DFT results

Within PBEsol, Pb2ZnSe3 (Cc) is found to have a lowest optical phonon at the zone centre (negative if imaginary) of 21.78 cm⁻¹.
Si2S3O (C2) was studied in HSE06+BSE, where its binding energy of the lowest direct exciton equals 0.463 eV and its refractive index at 589 nm with excitons equals 2.281.
IrPTe (Pmn21) was studied in r2SCAN, where its mean electron mass equals 0.46 m_e.
Mo2WRu3Ni6 (C2/m) (under biaxial strain of -3.6% in the (001) plane) was studied in r2SCAN, where its longest distance from Ru to its first shell of neighbours equals 2.628 Å and its strain normal to the (001) plane equals 2.561 %.
Within r2SCAN, HfIr2Ga (I4/mmm) (under biaxial strain of -1.6% in the (001) plane) (remark: without LO-TO splitting) is found to have a top optical phonon of 208 cm-1.
Within r2SCAN, GeSn2 (P3m1) (+4.5% strain along the [0001] axis, no transverse cell relaxation) is found to have a mean distance to the nearest neighbour of 2.733 Å, a shortest distance from Sn to its first shell of neighbours of 2.722 Å and a longest distance from Sn to its first shell of neighbours of 2.929 Å.
Sr3CoO6 (C2/m) (constrained to the Ba3CoO6 lattice) was studied in HSE06 (remark: doubtful), where its calculated band gap equals 0.43 eV.
Li3LaAs2 (P-3m1) was studied in r2SCAN, where its volume equals 19.3 Å³/atom.
Na2Li2ZrO4 (C2/m) was studied in HSE06, where its calculated band gap equals 5.06 eV.
InGa2AlAs4 (I-42m) was studied in r2SCAN, where its volume equals 24.1 Å³/atom.
Within HSE06, NiAs-type titanium arsenide (under +4.5% shear between [11-20] and [1-100]) is found to have a calculated band gap of 0.00 eV.
Within r2SCAN, dihafnium silicide (I4/mcm) (uniaxial strain ε = -1% along [110]) is found to have a mean transverse strain of 0.227 %.